[HSE06 (relaxed in HSE06) + transition-state theory with r2SCAN prefactors] oxygen vacancy (V_O) in amorphous indium zinc oxide with In:Zn = 1:5, number of atoms: 150, sample index: 2 (remark: a learned potential made the glass; not checked against measurements; a lower path may be missing): log10 of the defect's diffusivity in cm²/s (charge +2, at 100 °C) = -24.2, log10 of the defect's diffusivity in cm²/s (charge +2, at 200 °C) = -19.1, log10 of the defect's diffusivity in cm²/s (charge +2, at 300 °C) = -15.9, log10 of the defect's diffusivity in cm²/s (charge +2, at 400 °C) = -13.6
[HSE06 + transition-state theory with r2SCAN prefactors] oxygen vacancy (V_O) in amorphous gallium zinc oxide with Ga:Zn = 1:2, number of atoms: 156, sample index: 3 (remark: a learned potential made the glass; not checked against measurements; corrected for the glass's own relaxation): log10 of the defect's diffusivity in cm²/s (at 100 °C, Fermi level at the conduction band minimum, with trapping at charge 0) = -25.8, log10 of the defect's diffusivity in cm²/s (at 200 °C, Fermi level at the conduction band minimum, with trapping at charge 0) = -20.3, log10 of the defect's diffusivity in cm²/s (at 300 °C, Fermi level at the conduction band minimum, with trapping at charge 0) = -16.8, log10 of the defect's diffusivity in cm²/s (at 400 °C, Fermi level at the conduction band minimum, with trapping at charge 0) = -14.3
[HSE06 (relaxed in HSE06) + transition-state theory with r2SCAN prefactors] an O vacancy in amorphous In-Ga-Zn oxide (In:Ga:Zn = 3:1:1), 168-atom sample no. 7 (remark: a learned potential made the glass; not checked against measurements; corrected for the glass's own relaxation): log10 of the defect's diffusivity in cm²/s (at 300 °C, Fermi level at the conduction band minimum, with trapping at charge 0) = -8.8
[DD-PBE0 + transition-state theory with r2SCAN prefactors] a-In-Ga-Zn-O (In:Ga:Zn = 10:1:1) containing an H_i defect, number of atoms: 177, sample index: 2 (remark: a learned potential made the glass; the activation energy is too high, to judge by measurements): log10 of the defect's diffusivity in cm²/s (charge +1, at 100 °C) = -21.8, log10 of the defect's diffusivity in cm²/s (charge +1, at 200 °C) = -17.1, log10 of the defect's diffusivity in cm²/s (charge +1, at 300 °C) = -14.0, log10 of the defect's diffusivity in cm²/s (charge +1, at 400 °C) = -11.9